{"formula": "Ru2TbB2", "sg": "I4/mmm", "case": "ε_[110] = -1.5%, uniaxial", "xc": "PBEsol", "mean transverse normal strain [%]": 0.151}
{"formula": "SrSbBiO6", "sg": "P312", "case": "ε_[11-20] = +1.5%, uniaxial", "xc": "r2SCAN", "mean transverse normal strain [%]": -0.554}
{"formula": "rhombohedral GaLaO3", "case": "ε_[0001] = -2%, uniaxial", "xc": "r2SCAN", "mean transverse normal strain [%]": 0.482}
{"formula": "Cs3PS3", "sg": "R3m", "case": "ε_[1-100] = +1.5%, uniaxial", "xc": "r2SCAN", "mean transverse normal strain [%]": -0.335}
{"formula": "In3GaSe4", "sg": "R3m", "case": "-0.8% uniaxial strain along [11-20]", "xc": "r²SCAN+D3(BJ)", "mean transverse normal strain [%]": 0.211}
{"formula": "Ga3In4P3As4", "sg": "R3m", "case": "ε_[0001] = -1.5%, uniaxial", "xc": "r2SCAN", "mean transverse normal strain [%]": 0.342}
{"formula": "AlB2P3", "sg": "P3m1", "case": "ε_[0001] = -1.5%, uniaxial", "xc": "HSE06", "mean transverse normal strain [%]": 0.262}
{"formula": "TiSi2C3", "sg": "P63mc", "case": "+3% uniaxial strain along [0001]", "xc": "r2SCAN", "mean transverse normal strain [%]": -0.441}
{"formula": "dhcp Pd", "case": "ε_[11-20] = +0.8%, uniaxial", "xc": "r2SCAN", "mean transverse normal strain [%]": -0.346}
{"formula": "Mg2CoSn", "sg": "P63/mmc", "case": "+2% uniaxial strain along [11-20]", "xc": "r2SCAN", "mean transverse normal strain [%]": -0.589}
{"formula": "2H-TaS2", "case": "ε_[1-100] = +3%, uniaxial", "xc": "r²SCAN+D3(BJ)", "mean transverse normal strain [%]": -0.594}
{"formula": "Ga2In2PAs3", "sg": "P3m1", "case": "ε_[0001] = +2.4%, uniaxial", "xc": "r2SCAN", "mean transverse normal strain [%]": -0.440}
{"formula": "In2GaAs2Sb", "sg": "P3m1", "case": "-0.8% uniaxial strain along [0001]", "xc": "r2SCAN", "mean transverse normal strain [%]": 0.193}
{"formula": "SnHgAg2S4", "sg": "I-42m", "case": "ε_[001] = +0.5%, uniaxial", "xc": "r2SCAN", "mean transverse normal strain [%]": -0.217}
{"formula": "Al2GaB2Sb5", "sg": "R3m", "case": "ε_[0001] = -1%, uniaxial", "xc": "r2SCAN", "mean transverse normal strain [%]": 0.221}
{"formula": "As5P3", "sg": "P3m1", "case": "ε_[11-20] = +2%, uniaxial", "xc": "r²SCAN+D3(BJ)", "mean transverse normal strain [%]": -0.558}
{"formula": "MgCO3", "sg": "P321", "case": "ε_[0001] = +2%, uniaxial", "xc": "r2SCAN", "mean transverse normal strain [%]": -0.330}
{"formula": "VNbMgO2F8", "sg": "Cm", "case": "ε_[100] = +3.6%, uniaxial", "xc": "r²SCAN+D3(BJ)", "mean transverse normal strain [%]": -0.981}
{"formula": "SnAg2MgSe4", "sg": "P-42m", "case": "ε_[001] = +3%, uniaxial", "xc": "r2SCAN", "mean transverse normal strain [%]": -1.233}
{"formula": "GeBi2Te4", "sg": "R-3m", "case": "ε_[0001] = -1.5%, uniaxial", "xc": "r²SCAN+rVV10", "mean transverse normal strain [%]": 0.339}
{"formula": "TlRbCs2Cl4", "sg": "I4/mmm", "case": "ε_[001] = +2%, uniaxial", "xc": "HSE06", "mean transverse normal strain [%]": -0.291}
{"formula": "Zr2As", "sg": "I4/mmm", "case": "ε_[001] = -2%, uniaxial", "xc": "r2SCAN", "mean transverse normal strain [%]": 0.520}
{"formula": "ordered Mg0.5Zn0.5Te", "sg": "P-4m2", "case": "ε_[001] = +1.2%, uniaxial", "xc": "r2SCAN", "mean transverse normal strain [%]": -0.438}
{"formula": "ZrTe", "sg": "P-6m2", "case": "ε_[11-20] = -1.5%, uniaxial", "xc": "r2SCAN", "mean transverse normal strain [%]": 0.419}